orthorhombic ordered In0.5Al0.5As0.75Sb0.25 (Amm2); DFT-PBEsol (remark: without LO-TO splitting); highest optical phonon frequency at Γ 338 1/cm
tetragonal ordered ZnSe0.5Te0.5 (P4/mmm); DFT (LDA) (remark: without LO-TO splitting); highest optical phonon frequency at Γ 164 1/cm
Cu8Ga (I4/mmm); DFT-PBEsol (remark: without LO-TO splitting); highest optical phonon frequency at Γ 226 1/cm
tetragonal Hf2Bi (I4/mmm); PET-MAD-S 1.6 (machine-learned potential) (remark: without LO-TO splitting); highest optical phonon frequency at Γ 166 1/cm